Computed values

(0001)-oriented GaN whose top Ga sites are 75% NH2-covered and otherwise NH3-covered, etch step *Ga + *NH2 + HF(g) + HF(g) → *Ga-F + HF(g) + NH3(g) (HF turning NH2 into NH3, with a second HF as the proton's relay), cell area 1.05 nm² by HSE06-D3(BJ)//r²SCAN+rVV10 (remark: not checked against measurements; a barrierless path may exist; a higher saddle may lie on the way; the polar slab has an unscreened field; the saddle covers only a later part of the step) → activation barrier (from the start of the path) 1.43 eV, transition-state energy (relative to the separated reactants) -0.27 eV
clean InAs(110) surface, etch step (*As)2(*AsF)InF → the surface without it + InF(g) (InF leaving; once the site has reacted with 1 F2), cell area 1.57 nm² by HSE06-D3(BJ)//r²SCAN+rVV10 (remark: not checked against measurements; a higher saddle may lie on the way; a spin crossing wasn't calculated; it's only for a move to another site; its electronic state is in doubt; the saddle may be that of another motion) → activation barrier 1.64 eV, reverse barrier (from the adsorbed products) 0.71 eV
hydroxylated α-cristobalite SiO2(101) (4.9 OH/nm², single silanols), etch step (*O)TiF3 + HF(g) + H2O(g) → *OH + H2O(g) + TiF4(g) (HF breaking the last Ti-O back bond, with H2O as the proton's relay; once the site has reacted with 2 HF; Ti in place of the reacting Si atom; the site also has a dative bond to *OH), in-plane cell area of 1.63 nm² by RPBE//r²SCAN+rVV10 (remark: r2SCAN+rVV10 missed its lab check on barriers; a higher saddle may lie on the way; the saddle covers only a later part of the step) → activation barrier (from the adsorbed state) 1.24 eV, transition-state energy (relative to the separated reactants) 0.42 eV, overall barrier (largest rise from any state to a later one, desorption included) 1.24 eV
anatase TiO2(001) after fluorination to 4.7 terminal F per nm², etch step *TiF + *O + HF(g) + HF(g) → *TiF-F + *O-H + HF(g) (HF splitting its H-F bond over TiF and O, with a second HF as the proton's relay), cell area 1.28 nm² by rev-vdW-DF2//r²SCAN+rVV10 (remark: not checked against measurements; a higher saddle may lie on the way; the saddle covers only a later part of the step) → activation barrier (from the adsorbed state) 0.48 eV, transition-state energy (relative to the separated reactants) -0.67 eV, overall barrier (largest rise from any state to a later one, desorption included) 0.55 eV